{"formula": "zinc-blende GaP", "sg": "F-43m", "case": "vacancy of Ga, charge -2, spin 1/2, about C3v symmetry, nucleus: P with 3 Ga at 2.35 to 2.36 Å, with the most spin", "xc": "r²SCAN on HSE06 geometries", "Voronoi atomic spin population ρ [electrons]": 0.579}
{"formula": "surface-hydroxylated (0001) α-Al2O3 (areal density of bridging OH = 15.3 nm⁻²)", "case": "C atom (in C6H16HfN2; bonded to 3 H and N; one of 2 alike) of the adsorbed product of the step O-H* + O-Hf(NEtMe)3* → (O)2Hf(NEtMe)2* + HNEtMe (earlier: Hf(NEtMe)4 binds at O-H and loses NEtMe as HNEtMe), at a coverage of 0.73/nm²", "xc": "HSE06 ΔSCF on r²SCAN+rVV10 geometries", "remark": "its lab check passed, but had no case like this; the product may have lower forms", "C 1s core-level binding energy (CLBE, from the surface's pre-adsorption vacuum level, aligned to one measured peak) [eV]": 289.68}